{"formula": "fluorinated m-HfO2(-111) (18.3 F/nm²) with adsorbed GeH4", "case": "molecularly adsorbed at 0.76 per nm²", "xc": "r2SCAN+rVV10", "remark": "the surface is metastable, as it has a lower form", "net atoms-in-molecules (Bader) charge on the adsorbate [e]": 0.08, "adsorption-induced change in vacuum level, ΔE_vac [eV]": -0.40}
{"formula": "O2 adsorbate on the clean (110) face of rutile-structured TiO2", "case": "molecularly adsorbed at 0.87 per nm²", "xc": "ωB97M-V//r2SCAN+rVV10", "remark": "not checked against measurements; depends on the slab's thickness", "E_ads (negative for stable adsorption) [eV]": -0.26}
{"formula": "LiAl", "sg": "Fd-3m", "case": "randomly placed Al vacancies, 6.2 per 100 lattice sites, or 12% of the Al sites", "xc": "GGA-PBEsol", "remark": "many defects may have changed form on relaxing", "atomic RMSD from ideal lattice sites [angstrom]": 0.36, "largest principal strain against the perfect crystal at equal volume (in any cell, uncertain by up to 2 points) [%]": 0.7}
{"formula": "amorphous Al2O3 with 7.2 OH per nm²", "case": "MoOF4 adsorbed on a full inhibitor layer of (dimethylamino)trimethylsilane (bound by SiMe3(NMe2) + H* → SiC3H9* + C2H7N; 2.7 per nm²), 1.11 nm² cell, gas at 10 Pa", "xc": "transition-state theory on HSE06-D3(BJ)//r2SCAN+rVV10", "remark": "not checked against measurements; one patch of a glass that a learned potential made; the slab has a lower form; with estimated vibrations", "log10 θ_eq of the intact molecule at 400 °C, neglecting reactions": -7.9}